{"compound": "hydroxylated monoclinic HfO2(-111), with 2.3 terminal OH and 2.3 bridging OH per nm²", "system": "tricarbonyl(trimethylenemethane)ruthenium adsorbed on a full inhibitor layer of (dimethylamino)trimethylsilane (bound by SiMe3(NMe2) + H* → SiC3H9* + C2H7N; 3.1 per nm²), less one molecule per cell,, 1.31 nm² cell", "method": "transition-state theory on r2SCAN+rVV10", "remark": "not checked against measurements; the reference layer relaxed to a lower form; with estimated vibrations", "decadic logarithm of the molecular desorption rate constant in s⁻¹ at 150 °C": 11.9}